DFT results

r²SCAN gives Ba2LaRuO6 (P1) a density of 6.40 g/cm³, an energy above competing phases of 77 meV/atom and a cohesive energy of 5.71 eV/atom.